DFT results

amorphous In-Ga-O with In:Ga = 1:5, Ga atom (neighbours O at 1.87, 1.88, 1.89 and 2.05 Å; H at 1.74 Å; nearest metal In at 3.02 Å; 1.74 Å from the defect) at an O vacancy holding two H (charge 0; as two H on metals; the missing O was bonded to 1 In and 2 Ga; nearest metals Ga at 2.0 Å, In at 2.0 Å, Ga at 2.4 Å, Ga at 3.0 Å and Ga at 3.2 Å) / r2SCAN meta-GGA (remark: not checked against measurements; a learned potential made the glass; with the core hole its sign may differ) / initial-state gallium 1s core-electron binding energy minus its mean value in the film without defects 0.01 eV / defect-induced initial-state shift in the Ga 1s binding energy of the same atom 0.24 eV
F-43m AlSb with [S_Sb] = 1.1×10²¹ cm⁻³ (6.25% of Sb sites), periodic array of neutral dopants, at the undoped r2SCAN+rVV10 lattice, no spin-orbit coupling / HSE06 on r²SCAN geometries (remark: not checked against measurements; its carriers are neither clearly free nor bound; the conduction band edge is ill-defined) / change in energy on doping of the lowest level arising from the conduction band edge splitting -0.216 eV / lowest-sublevel spectral weight of the split conduction band minimum (CBM) 45 % / E(2nd-lowest split CBM level, doped) − E_CBM(undoped) 0.049 eV / spectral weight of the second-lowest level of the split conduction band edge 48 %
shorted thin-film capacitor of wurtzite-structured Al0.67Sc0.33N(0001) with Ti-terminated TiN(111) as top and bottom electrodes, 8 cation planes thick, ordered alloy with zigzag chains of the rarer cation, rock-salt TiN strained to fit the film, abrupt single-domain model, with 1/3 H added for each outermost cation at its top interface, polarized away from the top interface / PBEsol on r²SCAN+rVV10 geometries (remark: not checked against measurements; the electrode is strained by up to 5.6%) / E_z in the film (+z along the out-of-plane polarization) 5.3 MV/cm
2H-stacked MoSe2 (P63/mmc) in which technetium substitutes for 4.17% of the molybdenum atoms (impurity density 6.7×10²⁰ cm⁻³), bulk layered crystal, periodic array of neutral dopants, at the undoped r2SCAN+rVV10 lattice, site symmetry mm2, no spin-orbit coupling / TASK on r²SCAN+rVV10 geometries (remark: not checked against measurements; another form is close in energy, and other methods may prefer it) / theoretical mean energy of the in-gap dopant band (majority spin, VBM = 0) 0.75 eV / theoretical bottom of the majority-spin impurity band in the band gap, measured from the valence band maximum 0.60 eV / theoretical upper limit of the majority-spin band of impurity gap states above the valence-band maximum (VBM) 0.82 eV / occupancy of the majority-spin in-gap impurity band 100 % / degree of localisation on Tc of the majority-spin impurity band in the gap 29 % / percentage of the dopant-induced majority-spin band in the gap residing on the atoms next to technetium 14 %